First-principles data

| Compound | Symmetry | Case | Method | Remark | Result |
|---|---|---|---|---|---|
| adsorbate-free Pt(111) surface | - | ordered monolayer of the phosphonic acid C11H26NO3P (R-PO(OH)2 → RPO3H* + ½ H2, R = 11-aminoundecyl), 5 molecules per square nanometre, with 1 in the computational cell | BEEF-vdW on rev-vdW-DF2 geometries | this kind of calculation missed its lab check; such changes were mostly too negative; includes a rearrangement of the surface | work function difference (coated minus uncoated) -3.00 eV |
| amorphous phase of SnO$_2$ | - | one Ar atom, lowest-energy site in one cell, centered 2.3 Å from the nearest atom of the pristine glass, shortest contact Ar–O 2.60 Å | r2SCAN+rVV10 | not checked against measurements; a learned potential made the glass | insertion energy (from the gas phase, negative when bound) 1.02 eV; ZPE correction to the solution energy 0.03 eV |
| bare WC(0001), ending in W | - | etch step CH3Cl(g) → CH3 (on 3 W) + Cl (on 3 W) (CH3Cl breaking its C-Cl bond), 0.88 nm² cell | transition-state theory on r2SCAN+rVV10 | not checked against measurements | log10 of the first-order rate constant in s⁻¹ for reaction of the adsorbed reactant at 25 °C 9.7; log10 of the first-order rate constant in s⁻¹ for reaction of the adsorbed reactant at 250 °C 11.3; log10 of the first-order rate constant in s⁻¹ for reaction of the adsorbed reactant at 600 °C 12.2 |
| C | Fd-3m | Mo on C's site, in its lowest form at each charge | r2SCAN | - | minimum eigenvalue of the elastic dipole tensor P(q = +1), electron chemical potential at the VBM (positive for a defect that expands the host) 35.7 eV; middle principal elastic dipole moment at charge +1, Fermi level at VBM (sign convention: positive expands the crystal) 35.7 eV; P$_1$ in the +1 charge state for E$_F$ = E$_v$ (elastic dipole principal values ordered P$_1$ ≥ P$_2$ ≥ P$_3$, positive for dilatation of the crystal) 50.2 eV |
| dissociation of adsorbed SiHI$_2$ into adsorbed SiI$_2$ and H on the O-covered, Si-terminated Mo$_3$Si(110) surface (5.9 O nm⁻²) | - | A = 1.35 nm² | r2SCAN+rVV10//rev-vdW-DF2 | the same calculation in rev-vdW-DF2 missed its lab check on clean surfaces' barriers | transition-state energy relative to that on the clean surface, both referenced to the gas phase 0.59 eV |
| stepped Ir(100) surface with a single Nb adatom at a close-packed step | - | - | transition-state theory on PBEsol with r2SCAN+rVV10's prefactor | the same calculation in r2SCAN+rVV10 missed its lab check on barriers | edge-diffusion jump rate per path along the base of the step at 25 °C 0.00021 s⁻¹; edge-diffusion jump rate per path along the base of the step at 100 °C 0.41 s⁻¹; edge-diffusion jump rate per path along the base of the step at 250 °C 2300 s⁻¹; edge-diffusion jump rate per path along the base of the step at 400 °C 270000 s⁻¹ |
| the reaction AlH(CH3)2I* → AlH(CH3)I* + CH3* on Al/Cu-terminated η2-CuAl(001) (axes b < c < a) | - | - | RPBE//rev-vdW-DF2 | this method puts whole depositions too far uphill | ΔE$_{rxn}$ (species adsorbed separately) -0.37 eV |
| interstitial Pt in amorphous Zr$_{41}$Si$_{11}$N$_{48}$ | - | inserted into the largest voids, then relaxed, average over sites | RPBE on r2SCAN geometries | not checked against measurements; a learned potential made the glass | E$_{sol}$ (ref. bulk Pt) -0.45 eV |
| amorphous Ga-Zn-O with Ga:Zn = 1:2 | - | O atom (bonded to 2 Ga and 2 Zn; 3.65 Å from the defect) at interstitial H (charge -1; as a hydroxyl; nearest metals Zn at 2.4 Å, Zn at 2.4 Å, Zn at 2.4 Å, Zn at 2.7 Å and Ga at 2.9 Å) | r2SCAN | not checked against measurements; a learned potential made the glass; it may ionize in a larger cell; metals trap two of the electrons, and in HSE06 such forms are almost never as stable as charge +1; includes a lasting rearrangement of the glass; without the cell's charged background, about 0.2 eV higher per unit of positive charge; with the core hole its sign may differ | O 1s BE shift (initial state only) vs. mean O BE of the defect-free film -0.04 eV; initial-state O 1s core-level binding energy shift relative to the same atom in the defect-free structure 0.12 eV |
| surface reaction SiHCl$_3$* → SiHCl$_2$* + Cl* on silicon-terminated tetragonal WSi$_2$(112) precovered with 9.6 CO/nm² | - | A = 1.24 nm² | harmonic transition-state theory on rev-vdW-DF2 | this method missed its lab check on clean surfaces' barriers; the surface itself rearranges; the layer rearranges into a lower form than its reference; the layer has a lower arrangement that the search missed; counts from the reactant's rearranged layer; the top may be too high, as its layer is in a higher form than the reactant's; the search may have missed a lower arrangement of the layer; may include a further rebuilding of the surface; the layer is metastable | log10 of the forward rate coefficient in s⁻¹ at 200 °C -0.5; log10 of the forward rate coefficient in s⁻¹ at 300 °C 1.7; log10 of the forward rate coefficient in s⁻¹ at 400 °C 3.2 |
| NiSi (MnP-type), (101) twin boundary, Co on Si site | - | solute coverage of one atom per 1.01 nm² | PBEsol | not checked against measurements; the fracture surfaces are metastable | ΔW$_{sep}$ per solute atom (Rice-Wang), solute at the most stable site of either fracture surface, negative for embrittlement -1.10 eV |
| h-BN | P6$_3$/mmc | boron-carbon pair (B$_\text{N}$–C$_\text{N}$), at the measured lattice, charge +1, atom: B with 3 B at 1.55 to 1.90 Å and 1 C at 1.68 Å, part of the defect | r2SCAN ΔSCF | such values missed their lab check, which had only other elements; less sure, as charge may have moved towards the hole | binding-energy shift of the B 1s photoemission peak from its position in the defect-free material -0.39 eV; final-state contribution to the B 1s core-level shift relative to the perfect crystal -1.17 eV |